Simulation summary

When BaLaAg5Al5 (Pmmm) is calculated with DFT (r2SCAN), the colour CIELAB (L*) is 81, the colour CIELAB (a*) is 0.00, the colour CIELAB (b*) is 3 and the colour CIELAB (C*) is 3.
When Cs4SiS4 (P4_2/nmc) is calculated with r²SCAN+rVV10, the nearest neighbours (Si–S) is 2.14 Å and the nearest neighbours (Cs–S) is 3.46 Å.
We ran r²SCAN+rVV10 on NaScGa2I6 (R3) and found that its volume is 37.2 Å³ per atom.
We ran DFT (r2SCAN) on Ca6Au5As (Immm) and found that its reflectance (450 nm) is 44 %, its reflectance (550 nm) is 55 %, its reflectance (633 nm) is 54 % and its reflectance (650 nm) is 56 %.
When La2RuSn4 (Amm2) is calculated with DFT (r2SCAN), the absorption of a small sphere in water (400 to 700 nm) is 15 μm²/μm³ and the absorption of a small sphere in water (700 to 1350 nm) is 5.5 μm²/μm³.
When Rb2Ac2USe6 (C2/m) is calculated with r²SCAN+rVV10, the electron mass (along b) is 27 m_e and the electron mass (at 5° from a) is 30 m_e.
We ran r²SCAN + spin-orbit coupling on K2YIO6 (Fm-3m) and found that its r2SCAN gap with the coupling is 3.09 eV.
We ran r²SCAN+rVV10 on Sr2SnSe3 (P-3m1) and found that its electron mass (in the ab plane) is 0.23 m_e and its electron mass (along c) is 0.94 m_e.